When the TS of the protolysis VOCl₃(g) + H₂O₂(g) → VO(OOH)Cl₂(g) + HCl(g) (singlet pathway) is calculated with ωB97X-D3(BJ), the interatomic distance R(V-Cl) of the cleaving bond is 2.57 angstrom, the MBO(V–Cl) for the breaking bond is 0.57, the interatomic distance R(H-O) of the cleaving bond is 1.32 angstrom, the MBO(H–O) for the breaking bond is 0.31, the r(V–O) for the bond being formed is 1.95 angstrom and the Mayer bond order of the forming V-O bond is 0.81. We ran ωB97X-D3(BJ) on gas-phase protolytic ligand exchange between VCl₄ and HN(CH₃)₂ forming V(N(CH₃)₂)Cl₃ and HCl and found that its R_V–Cl (reacting bond in reactant 1) is 2.12 angstrom, its Mayer bond order of the reacting V-Cl bond in the first reactant is 1.20, its V partial charge in the first reactant (Hirshfeld scheme) is 0.34 e, its length of the reacting H–N bond in the second reactant is 1.01 angstrom and its MBO(H–N) for the reacting bond in the second reactant is 0.98. We ran ωB97X-D3(BJ) on the product complex for the gas-phase abstraction reaction VOCl₃ + CH₃ → VOCl₂ + CH₃Cl (S = 1/2) and found that its V–Cl separation for the bond that undergoes scission in the reaction is 2.41 angstrom, its Mayer bond order for the vanadium–chlorine bond that undergoes cleavage in the reaction is 0.47, its r_C–Cl (bond formed during the reaction) is 1.79 angstrom and its Mayer bond order (MBO) of the C–Cl bond created during the reaction is 0.89.